optB88-vdW run on MnZn₃Pt₁₂ (Im3̄m) (remark: doubtful: it includes the strain energy of another functional's geometry) finished: ΔEf = -0.31 eV atom⁻¹